Q: What does HSE06 ΔSCF on r2SCAN geometries give for nitrogen incorporated on the oxygen sublattice neighboring fluorine incorporated on the oxygen sublattice in monoclinic Ga2O3 (charge 0, on the O site with 3 Ga at 1.84 to 1.94 Å and the O site with 4 Ga at 1.87 to 2.07 Å, atom: Ga with 5 O at 1.96 to 2.14 Å and 1 N at 1.97 Å, 2.0 Å from the defect) (remark: such values missed their lab check, which had only other elements)?
A: The core-level Ga 2p binding-energy shift (relative to the same site in the perfect crystal) is -0.41 eV and the core-level Ga 2p binding-energy shift (relative to the mean over Ga's sites in the perfect crystal) is -0.46 eV.

Q: What does HSE06 ΔSCF on r2SCAN geometries give for a metal with a share of the trapped electrons at interstitial H (charge -1; with two electrons trapped on metals) in amorphous In-Ga-Zn oxide (In:Ga:Zn = 2:2:1) (remark: not checked against measurements; a learned potential made the glass; without the cell's charged background, about 0.2 eV higher per unit of positive charge; some sites may ionize in a larger cell; some sites aren't minima in HSE06; some sites include a lasting rearrangement of the glass; most sites are probably less stable than at charge +1)?
A: The core-level Ga 2p binding-energy shift (relative to its element's mean in the defect-free film, mean over 10 sites where that is Ga) is -0.61 eV, the core-level Ga 2p binding-energy shift (relative to its element's mean in the defect-free film, lowest of 10 sites where that is Ga) is -0.83 eV, the core-level Ga 2p binding-energy shift (relative to its element's mean in the defect-free film, highest of 10 sites where that is Ga) is -0.42 eV, the core-level In 3d binding-energy shift (relative to its element's mean in the defect-free film, mean over 39 sites where that is In) is -0.44 eV, the core-level In 3d binding-energy shift (relative to its element's mean in the defect-free film, lowest of 39 sites where that is In) is -1.06 eV and the core-level In 3d binding-energy shift (relative to its element's mean in the defect-free film, highest of 39 sites where that is In) is 0.03 eV.

Q: What does r2SCAN ΔSCF give for Ga on Si's site next to S on O's site in α-quartz SiO2 (space group P3221) (charge +1, atom: Ga with 3 O at 1.75 to 2.06 Å and 1 S at 2.34 Å, part of the defect) (remark: such values missed their lab check, which had only other elements)?
A: The core-level Ga 2p binding-energy shift (relative to Ga on Si's site at charge -1) is 3.18 eV, the initial-state part of the Ga 2p shift (relative to Ga on Si's site at charge -1) is 3.63 eV and the final-state (screening) part of the Ga 2p shift (relative to Ga on Si's site at charge -1) is -0.45 eV.

Task: estimate the PBEsol ΔSCF on r2SCAN geometries result for a vacancy of As next to a vacancy of Ga in zinc-blende GaAs (space group F-43m) (charge 0, atom: Ga with 3 As at 2.39 to 2.40 Å, 3.0 Å from the defect) (remark: such values missed their lab check, which had only other elements; one k-point can split like atoms by about 0.3 eV; less sure, as charge may have moved towards the hole).
Answer: core-level Ga 2p binding-energy shift (relative to the perfect crystal) 0.57 eV

Q: What does LAK ΔSCF on r2SCAN geometries give for the nearest metal to an H on metal at an O vacancy holding two H (charge 0) in amorphous 1:3:2 indium-gallium-zinc oxide (remark: not checked against measurements; a learned potential made the glass; some sites aren't minima in HSE06; some sites include a lasting rearrangement of the glass)?
A: The core-level Ga 2p binding-energy shift (relative to its element's mean in the defect-free film, mean over 8 sites where that is Ga) is 0.08 eV, the core-level Ga 2p binding-energy shift (relative to its element's mean in the defect-free film, lowest of 8 sites where that is Ga) is -0.36 eV, the core-level Ga 2p binding-energy shift (relative to its element's mean in the defect-free film, highest of 8 sites where that is Ga) is 0.57 eV and the scatter (1σ) of the core-level Ga 2p binding-energy shift (over 8 sites where that is Ga) is 0.34 eV.

Q: What does r2SCAN ΔSCF give for a Ga atom (neighbours O at 1.83, 1.84 and 1.95 Å; H at 1.59 Å; nearest metal Ga at 3.04 Å; 1.59 Å from the defect) at an O vacancy holding two H (charge +2; as one H on metal and a hydroxyl; the missing O was bonded to 2 Ga and 1 Zn; nearest metals Ga at 1.8 Å, Zn at 2.0 Å, Ga at 2.7 Å, Zn at 3.1 Å and Zn at 3.6 Å) in a-InGaZnO4 (low density, 5.24 g/cc) (remark: not checked against measurements; a learned potential made the glass; without the cell's charged background, about 0.2 eV higher per unit of positive charge)?
A: The core-level Ga 2p binding-energy shift (relative to its element's mean in the defect-free film) is 0.34 eV.

Task: estimate the r2SCAN ΔSCF result for a Ga atom (with a share of the trapped electrons; neighbours O at 1.85, 1.85 and 1.97 Å; nearest metal Ga at 2.51 Å; 1.62 Å from the defect) at an O vacancy (charge 0; the missing O was bonded to 3 Ga; nearest metals Ga at 1.4 Å, Ga at 1.6 Å, Ga at 2.1 Å, Ga at 2.8 Å and Ga at 3.4 Å) in amorphous In-Ga-Zn oxide (In:Ga:Zn = 1:4:1) (remark: not checked against measurements; a learned potential made the glass).
Answer: core-level Ga 2p binding-energy shift (relative to its element's mean in the defect-free film) -0.94 eV

Q: What does LAK ΔSCF on r2SCAN geometries give for a Ga atom (neighbours O at 1.83, 1.86 and 1.89 Å; H at 1.62 Å; nearest metal Ga at 2.81 Å; 1.62 Å from the defect) at an O vacancy holding one H (charge -1; as H on metal; the missing O was bonded to 2 In, 1 Ga and 1 Zn; nearest metals In at 1.5 Å, In at 1.8 Å, In at 2.6 Å, In at 2.8 Å and Ga at 3.4 Å) in amorphous 2:3:1 indium-gallium-zinc oxide (remark: not checked against measurements; a learned potential made the glass; metals trap two of the electrons, and in HSE06 such forms are almost never as stable as charge +1; without the cell's charged background, about 0.2 eV higher per unit of positive charge)?
A: The core-level Ga 2p binding-energy shift (relative to its element's mean in the defect-free film) is -0.20 eV.

Q: What does HSE06 ΔSCF on r2SCAN geometries give for a Ga atom (neighbours O at 1.88, 1.89, 1.91, 1.96 and 2.19 Å; nearest metal Zn at 2.94 Å) in amorphous 2:1:1 indium-gallium-zinc oxide (undefected host, quenched structure no. 5) (remark: not checked against measurements; a learned potential made the glass)?
A: The core-level Ga 2p binding-energy shift (relative to its element's mean in the defect-free film) is -0.22 eV.

Q: What does r2SCAN ΔSCF give for a Ga atom (with a share of the trapped electrons; neighbours O at 1.83, 1.83 and 1.93 Å; nearest metal Zn at 2.64 Å; 1.58 Å from the defect) at an O vacancy (charge 0; the missing O was bonded to 1 Ga and 3 Zn; nearest metals Ga at 1.6 Å, Zn at 1.6 Å, Zn at 1.9 Å, Zn at 2.5 Å and Zn at 3.3 Å) in amorphous In-Ga-Zn oxide (In:Ga:Zn = 1:3:6) (remark: not checked against measurements; a learned potential made the glass)?
A: The core-level Ga 2p binding-energy shift (relative to its element's mean in the defect-free film) is -0.36 eV.

Q: What does r2SCAN ΔSCF give for a Ga atom (with a share of the trapped electrons; neighbours O at 1.85, 1.89 and 1.90 Å; nearest metal In at 2.67 Å; 5.32 Å from the defect) at interstitial H (charge -1; as a hydroxyl; nearest metals Ga at 2.4 Å, In at 2.4 Å, In at 2.7 Å, Ga at 2.9 Å and In at 2.9 Å) in amorphous 5:1:3 indium-gallium-zinc oxide (remark: not checked against measurements; a learned potential made the glass; the structure isn't a minimum in HSE06; metals trap two of the electrons, and in HSE06 such forms are almost never as stable as charge +1; includes a lasting rearrangement of the glass; without the cell's charged background, about 0.2 eV higher per unit of positive charge)?
A: The core-level Ga 2p binding-energy shift (relative to its element's mean in the defect-free film) is -0.29 eV.

Q: What does PBEsol ΔSCF on r2SCAN geometries give for an interstitial hydrogen atom neighboring arsenic incorporated on the nitrogen sublattice in hexagonal GaN (charge +1, atom: Ga with 2 N at 1.85 Å, 1 H at 1.89 Å and 1 As at 2.27 Å, 1.9 Å from the defect) (remark: such values missed their lab check, which had only other elements)?
A: The core-level Ga 2p binding-energy shift (relative to the perfect crystal) is 1.12 eV.

Q: What does r2SCAN ΔSCF give for a Ga atom (neighbours O at 1.79, 1.80, 1.85 and 1.89 Å; nearest metal Ga at 2.90 Å; 2.4 Å from the defect) at interstitial H (charge +1; as a hydroxyl; nearest metals Ga at 2.4 Å, In at 2.6 Å, In at 2.7 Å, In at 2.9 Å and In at 3.0 Å) in amorphous 1:2:1 indium-gallium-zinc oxide (remark: not checked against measurements; a learned potential made the glass; without the cell's charged background, about 0.2 eV higher per unit of positive charge)?
A: The core-level Ga 2p binding-energy shift (relative to its element's mean in the defect-free film) is 0.07 eV.

Q: What does LAK ΔSCF on r2SCAN geometries give for a Ga atom (neighbours O at 1.86, 1.86 and 1.87 Å; H at 1.53 Å; nearest metal Zn at 2.88 Å; 1.53 Å from the defect) at interstitial H (charge -1; as H on metal; nearest metals Ga at 1.5 Å, Ga at 2.3 Å, Zn at 2.5 Å, Zn at 3.0 Å and Ga at 3.1 Å) in amorphous 1:1:4 indium-gallium-zinc oxide (remark: not checked against measurements; a learned potential made the glass; usually not the lowest form at this charge; without the cell's charged background, about 0.2 eV higher per unit of positive charge)?
A: The core-level Ga 2p binding-energy shift (relative to its element's mean in the defect-free film) is -0.36 eV.

Task: estimate the LAK ΔSCF on r2SCAN geometries result for a Ga atom (with a share of the trapped electrons; neighbours O at 1.88, 1.93 and 1.94 Å; nearest metal Ga at 2.47 Å; 2.36 Å from the defect) at interstitial H (charge -1; as a hydroxyl; nearest metals Ga at 2.4 Å, Ga at 2.4 Å, Zn at 2.9 Å, Ga at 2.9 Å and Ga at 3.3 Å) in amorphous oxide of Ga and Zn in the atomic ratio 5:1 (remark: not checked against measurements; a learned potential made the glass; metals trap two of the electrons, and in HSE06 such forms are almost never as stable as charge +1; without the cell's charged background, about 0.2 eV higher per unit of positive charge).
Answer: core-level Ga 2p binding-energy shift (relative to its element's mean in the defect-free film) -0.24 eV

Q: What does HSE06 ΔSCF on r2SCAN geometries give for arsenic incorporated on the gallium sublattice in 3C-GaP (charge 0, atom: Ga with 4 P at 2.36 Å, 3.9 Å from the defect) (remark: such values missed their lab check, which had only other elements)?
A: The core-level Ga 2p binding-energy shift (relative to the perfect crystal) is 0.04 eV.

Task: estimate the LAK ΔSCF on r2SCAN geometries result for a Ga atom (with a share of the trapped electrons; neighbours O at 1.88, 1.89 and 1.90 Å; nearest metal Ga at 2.42 Å; 3.06 Å from the defect) at an O vacancy holding one H (charge -1; as H on metal; the missing O was bonded to 3 Ga; nearest metals Ga at 1.8 Å, Ga at 2.4 Å, Ga at 2.5 Å, Ga at 2.6 Å and Zn at 3.0 Å) in amorphous oxide of Ga and Zn in the atomic ratio 2:1 (remark: not checked against measurements; a learned potential made the glass; metals trap two of the electrons, and in HSE06 such forms are almost never as stable as charge +1; without the cell's charged background, about 0.2 eV higher per unit of positive charge).
Answer: core-level Ga 2p binding-energy shift (relative to its element's mean in the defect-free film) -0.49 eV

Task: estimate the r2SCAN ΔSCF result for a Ga atom (neighbours O at 1.91, 1.92, 1.94, 1.95 and 1.99 Å; nearest metal Ga at 2.92 Å; 2.41 Å from the defect) at interstitial H (charge +1; as a hydroxyl; nearest metals Ga at 2.4 Å, Ga at 2.4 Å, Ga at 2.7 Å, Ga at 2.8 Å and Ga at 3.0 Å) in amorphous In-Ga oxide (In:Ga = 1:2) (remark: not checked against measurements; a learned potential made the glass; includes a lasting rearrangement of the glass; without the cell's charged background, about 0.2 eV higher per unit of positive charge).
Answer: core-level Ga 2p binding-energy shift (relative to its element's mean in the defect-free film) -0.15 eV

Task: estimate the HSE06 ΔSCF on r2SCAN geometries result for an arsenic-on-indium antisite defect in CuAu-I ordered In0.5Ga0.5As (In and Ga in alternate (001) planes (the real alloy is mostly random), charge +2, atom: Ga with 4 As at 2.45 to 2.57 Å, 4.2 Å from the defect) (remark: such values missed their lab check, which had only other elements; one k-point can split like atoms by about 0.3 eV).
Answer: core-level Ga 2p binding-energy shift (relative to the perfect crystal) 0.50 eV

Q: What does HSE06 ΔSCF give for a Ga atom (bonded to 4 O at 1.82 to 1.90 Å; 2.9 Å from the defect's centre; 6.9 Å into the amorphous InGaZnO4 from the interface) at an O vacancy (charge +2; 5.2 Å into the amorphous InGaZnO4 from the interface) in a stack of amorphous HfO2 on amorphous InGaZnO4 (remark: atoms' shifts narrowly missed their lab check; one small model of the interface; includes a wider rearrangement of the stack; atoms move off their sites)?
A: The core-level Ga 2p binding-energy shift (relative to the same atom without the defect) is -0.14 eV.

Task: estimate the r2SCAN ΔSCF result for a Ga atom (neighbours O at 1.84, 1.86, 1.86 and 1.89 Å; nearest metal Ga at 3.00 Å) in amorphous oxide of In and Ga in the atomic ratio 1:5 (undefected host, quenched structure no. 2) (remark: not checked against measurements; a learned potential made the glass).
Answer: core-level Ga 2p binding-energy shift (relative to its element's mean in the defect-free film) 0.14 eV

Task: estimate the PBEsol ΔSCF on HSE06 geometries result for a Ga atom (bonded to 4 O at 1.81 to 1.93 Å; 3.2 Å from the defect's centre; 3.6 Å into the amorphous InGaZnO4 from the interface) at an O vacancy (charge +2; 1.3 Å into the amorphous InGaZnO4 from the interface) in a stack of amorphous InGaZnO4 with an amorphous SiO2 overlayer (remark: atoms' shifts narrowly missed their lab check; one small model of the interface; includes a wider rearrangement of the stack; atoms move off their sites).
Answer: core-level Ga 2p binding-energy shift (relative to the same atom without the defect) 0.53 eV, initial-state part of the Ga 2p shift (relative to the same atom without the defect) 0.58 eV and final-state (screening) part of the Ga 2p shift (relative to the same atom without the defect) -0.05 eV

Q: What does HSE06 ΔSCF on r2SCAN geometries give for a random atom in amorphous 2:1:2 indium-gallium-zinc oxide (defect-free) (remark: not checked against measurements; a learned potential made the glass)?
A: The core-level Ga 2p binding-energy shift (relative to its element's mean in the defect-free film, mean over 8 sites) is -0.05 eV, the core-level Ga 2p binding-energy shift (relative to its element's mean in the defect-free film, lowest of 8 sites) is -0.30 eV, the core-level Ga 2p binding-energy shift (relative to its element's mean in the defect-free film, highest of 8 sites) is 0.30 eV, the scatter (1σ) of the core-level Ga 2p binding-energy shift (over 8 sites) is 0.20 eV, the core-level In 3d binding-energy shift (relative to its element's mean in the defect-free film, mean over 8 sites) is -0.05 eV and the core-level In 3d binding-energy shift (relative to its element's mean in the defect-free film, lowest of 8 sites) is -0.40 eV.

Q: What does HSE06 ΔSCF give for a Ga atom (bonded to 4 N at 1.92 to 1.95 Å; 3.8 Å from the defect's centre; 4.2 Å into the GaN from the interface at the N face (000-1) of GaN) at interstitial H (charge -1; 5.5 Å into the GaN from the interface at the Ga face (0001) of GaN) in a stack of Al0.25Ga0.75N grown pseudomorphically on GaN(0001) (remark: atoms' shifts narrowly missed their lab check; one small model of the interface; the alloy is an ordered stand-in)?
A: The core-level Ga 2p binding-energy shift (relative to the same atom without the defect) is -0.46 eV.